Calculated properties

With rVV10, we obtain for VSnAs$_{2}$Cl$_{2}$ in P2/m a magnetization M of 0.15 μB per atom.

Calculations on CdCO3 in Pnma (on the lattice of SrCO3) with DFT-PBEsol (remark: doubtful) yield a direction-averaged hole mass m$_{h}$ (harmonic mean) of 3.471 m_e.

Calculations on KLiZnS$_{2}$ in I$\bar{4}$m2 with PET-OMat-S (machine-learned potential) yield a volume per atom of 21.1 Å³/atom.

Calculations on Sr$_{2}$TiRuO$_{6}$ in P4/mmm with DFT (LDA) yield a crystal density of 6.068 g/cc, an average nearest-neighbor distance of 2.077 Å, a lattice parameter along the a axis of 5.491 Å, a lattice parameter c of 3.814 Å and an avg. NN distance at the Ru site (6 neighbors) of 1.940 Å.

Calculations on ordered GeS$_{0.5}$Te$_{0.5}$ in Cm with PW91 yield a volume per atom of 24.5 Å³/atom.

Calculations on Hf2NbSe6 in Immm with DFT-PBE yield an E$_{f}$ of -0.73 eV atom⁻¹.

With GLLB-SC, we obtain for cubic BaSnO3 in Pm-3m a calculated direct band gap of 2.690 eV. When it is measured, the smallest direct gap is 3.5 eV (single crystal, onset of direct absorption, approximate, ellipsometry).

Calculations on BiSb$_{3}$SeTe$_{5}$ in R3m (uniaxially strained by +1.5% along [001], zero transverse strain) with PBE+D3(BJ) yield a calculated direct band gap of 0.204 eV.

With DFT-PBEsol, we obtain for LiZnP in F$\bar{4}$3m (-1% biaxial strain parallel to (001)) a lowest Γ-point phonon frequency excluding acoustic modes (imaginary reported as negative) of 238.4 cm-1, an ε$_{∞}$ (isotropic average) of 9.929 and a direction-averaged n(0) of 3.151.

With optB88-vdW, we obtain for GeS2 in Pa-3 (on the lattice of SnS2) (remark: without LO-TO splitting) a highest phonon wavenumber at q = 0 (without LO–TO splitting) of 445 cm-1.

With PET-OMat-S (machine-learned potential), we obtain for MoAl in Cmmm (+4.5% uniaxial strain along [100]) a lowest Γ-point phonon frequency excluding acoustic modes (imaginary reported as negative) of 110.9 cm-1.

Calculations on PdFeTe$_{2}$Se$_{2}$ in P2/m with DFT-r2SCAN (remark: doubtful: it includes the strain energy of another functional's geometry) yield an E$_{f}$ of -0.18 eV atom⁻¹.

With DFT-PBE, we obtain for alpha-Si$_{3}$N$_{4}$ in P31c (-0.5% biaxial strain parallel to (0001)) an electron band mass of 0.71 m_e. When Si3N4 (amorphous) is measured, the electron mass is 0.5 m_e (film, approximate value).

With PBE+U, we obtain for EuMnSiO$_{4}$ in P2$_{1}$2$_{1}$2$_{1}$ a volume per atom of 14.2 Å³/atom.

With PBE+SOC, we obtain for GaN in Fm$\bar{3}$m (fixed ScN cell) a calculated band gap of 0.00 eV. When unstrained GaN (wurtzite, P63mc) is measured, the band gap is 3.4 eV (at Γ).

Calculations on InAuO in Cmme (at a pressure of 6 GPa) with DFT-PBE yield an electronic density of states near the Fermi level (within about 0.2 eV) of 0.120 states/eV per atom.